{"formula": "Si(111), with one H on each top Si atom", "case": "etch step (*Si)SiF3 + HF(g) + HF(g) → *SiH + HF(g) + SiF4(g) (HF breaking the last Si-Si back bond, with a second HF as the proton's relay; once the site has reacted with 2 HF), 1.15 nm² cell", "xc": "RPBE//r2SCAN+rVV10", "remark": "r2SCAN+rVV10 missed its lab check on barriers; the relay never takes the proton", "reverse barrier (from the adsorbed products) [eV]": 3.50}
{"formula": "Ga dangling bond with two As and one O back-bond near the Al2O3/cation-terminated In0.5Ga0.5As(001) interface", "case": "0.5 Å into the In0.5Ga0.5As from interface 1, the upper cation-terminated (001) face of In0.5Ga0.5As against Al2O3, total charge 0, reaction: among the atoms of Ga• + HCl, a step that breaks As-In, In-O, O-Al and Cl-H and forms In-O, In-Cl, Ga-H and Al-O", "xc": "RPBE", "remark": "one path at one site in one model; a more direct path may be much lower; an end point may not be fully relaxed; not checked against measurements", "reverse barrier [eV]": 0.10}
{"formula": "hydroxylated α-cristobalite SiO2(101) with 4.9 single silanols per nm²", "case": "reaction O-SiH(NMe2)2* + O3 → O-SiH(NMe2)(NMeCH2-OOOH)* (oxidant's insertion; following O-H* + SiH(NMe2)3 → O-SiH(NMe2)2* + HNMe2; the grafted Si is bonded to one O of the surface), 1.63 nm² cell", "xc": "ωB97M-V//r2SCAN+rVV10", "remark": "not checked against measurements; a higher saddle may lie on the way; one determinant describes ozone poorly; the saddle covers only a later part of the step; the saddle covers only part of the step; the saddle may be that of another motion", "reverse barrier [eV]": 0.95}
{"formula": "β-Si3N4(0001) with surface densities of 6.0 NH2/nm² and 6.0 NH/nm²", "case": "etch step (*N)2(*NH)SiF + HF(g) + H2O(g) → (*N)(*NH)SiF2 + *NH + H2O(g) (HF breaking the Si-N back bond (to *N), with H2O as the proton's relay), 1.50 nm² cell", "xc": "ωB97M-V//r2SCAN+rVV10", "remark": "r2SCAN+rVV10 missed its lab check on barriers; a barrierless path may exist; a higher saddle may lie on the way; the saddle covers only a later part of the step; the saddle covers only part of the step", "reverse barrier (from the adsorbed products) [eV]": 0.37}
{"formula": "bare GaN(10-10)", "case": "etch step CF3I(g) → CF3 (on 1 Ga) + I (on 1 Ga), where the CF3 is held only through its F, with no bond from its C to the surface (CF3I breaking its C-I bond), 0.99 nm² cell", "xc": "HSE06-D3(BJ)//r2SCAN+rVV10", "remark": "not checked against measurements; a far lower form of the product probably exists", "reverse barrier [eV]": 0.05}